Simulation summary

r²SCAN gives Ba4AsSe2Br (space group No. 10) (remark: without LO-TO splitting) a maximum zone-center phonon frequency (no LO-TO splitting) of 142 cm⁻¹.